Calculated properties

[HSE] interstitial oxygen near the interface between amorphous HfO₂ and the underlying amorphous InGa₃Zn₂O₈, 0.1 Å into the amorphous HfO2 from interface 2, bonded to 1 Hf + 2 O at charge +2, bonded to 2 Hf + 1 In at charge -2, Fermi level at the VBM of amorphous InGa3Zn2O8, against O2 molecules (remark: one site in one model; not checked against measurements): E_f (q = +2) = -0.66 eV, E_f (q = +1) = -0.05 eV, E_f (q = 0) = 0.62 eV, E_f (q = -1) = 2.89 eV
[r2SCAN on HSE06 geometries] 4H-silicon carbide, vanadium-on-silicon substitution complexed with a carbon-on-silicon antisite, 4H polytype, charge -1, spin 1, on the quasi-cubic site of Si and the quasi-cubic site of Si, about C1 symmetry, nucleus: Si with 4 C at 1.85 to 1.91 Å, 3.17 Å from the atom with the most spin: net spin within the atom's Voronoi cell = 0.010 electrons